First-principles data

Crystal; Symmetry; System; Theory; Remark; Result
2H-barium nickel trioxide; P63/mmc; Sc_Ba, on 1 of 6 sublattice sites; BEEF-vdW; -; "total magnetic moment per cell 0.999 Bohr magnetons; largest local spin magnetic moment μ_spin 0.703 Bohr magnetons"
MgCd4Se5; I-4; (100) surface, 9.6 Å film; DFT-LDA; -; valence band maximum below the vacuum level 5.7 eV
Sn2Ge3S2Se3 (010) surface; Cm; 7.9 Å thin film; GGA-PBEsol; -; valence band maximum below the vacuum level 4.7 eV
MgY4Rh5; P4/mmm; -; r2SCAN+SOC; -; density of states N(E) averaged over approximately EF ± 0.4 eV 0.402 states/eV per atom
Y6PtZn5 (010) surface; Cmmm; 7.4 Å thin film; r²SCAN; -; "mean nearest-neighbour distance 3.006 Å; film thickness (nucleus to nucleus) 5.191 Å; minimum nearest-neighbour distance 2.981 Å"
Mg2Zn3SSe4; Cm; -; GGA-PBEsol; -; effective mass of electrons 0.14 m0
In4Ga3AlP8; Cm; -; MGGAC; -; "theoretical widest band gap in the vicinity of the Fermi level 1.978 eV; theoretical HOMO-LUMO energy gap ΔEHL 1.978 eV"
PbZnTe2; P3m1; 2D sheet, thickness 1 layer; PET-OMAD-S+D3(BJ) (machine-learned potential); -; formation energy per atom 0.0 eV/atom
Ru5AuGa6; Immm; Au_Ru^× (site 2 of 3), simulation box of 24 atoms; SG4; -; density of states N(E) averaged over approximately EF ± 0.4 eV 0.280 states/eV per atom
La6RhSn2; P-62m; -; SOGGA; doubtful: it includes the strain energy of another functional's geometry; formation energy per atom -0.6 eV/atom
Sr3PbTe4; Pmmm; H_i^×, simulation box of 32 atoms; GGA-PBEsol; -; "total magnetic moment per cell 1 Bohr magnetons; largest local spin magnetic moment μ_spin 0.297 Bohr magnetons"
Y3CoTe; P21/m; (010) surface, 7.8 Å film; HISS+SOC; doubtful: it includes the strain energy of another functional's geometry; γ_surf 1.0 J/m²
Sc2SbBi; Pbcm; -; r²SCAN; -; density of states N(E) averaged over approximately EF ± 0.4 eV 0.242 states/eV per atom
La6C2N; C2/m; -; HSE; -; density of states N(E) averaged over approximately EF ± 0.2 eV 0.703 states/eV per atom
SrNa2SeS; C2/m; -; SevenNet-0 (machine-learned potential); -; formation energy per atom -1.5 eV/atom
Ir3RhAl6; P3m1; Rh_Al^× (site 5 of 6), pure-element reservoirs, 30-atom supercell; PET-OMat-S (machine-learned potential); -; defect formation enthalpy ΔHf 2.2 eV
La3Ga2Ge4; -; (001)-oriented film, thickness ≈ 8 Å, indices referred to the ordered cell, Zn substituted for the outermost Ga; GGA-PBEsol; -; "mean nearest-neighbour distance 2.673 Å; thickness excluding van der Waals radii 6.265 Å; nearest-neighbour separation between a substitutional atom and the host film 2.442 Å"
CaYCu2Ga4 (110) surface; Amm2; 5.3 Å thin film; GGA-PBEsol; -; γ_surf 1.4 J/m²
RhPdBi4; P4/mmm; -; r2SCAN-L; -; density of states N(E) averaged over approximately EF ± 0.4 eV 0.542 states/eV per atom
CoPtCu2 (110) surface; P4mm; 3.8 Å thin film; GGA-PBEsol; doubtful; near-EF spin polarization -53.40 %
Cs2VF4 (001) surface; I4/mmm; 21.9 Å thin film; r2SCAN+D3(BJ)-ATM; not the ground state; valence band maximum below the vacuum level 0.9 eV
LaCu3Ni2; P6/mmm; -; SCAN+rVV10; -; density of states N(E) averaged over approximately EF ± 0.4 eV 0.420 states/eV per atom
Ga19Sn2P15Sb6; Cm; middle pair; HSE; -; "theoretical widest band gap in the vicinity of the Fermi level 0.406 eV; theoretical HOMO-LUMO energy gap ΔEHL 0.406 eV"
Ag2GeSSe2; Cmc21; (100) surface, 18.2 Å film; HSE; -; theoretical bandgap energy 1.5 eV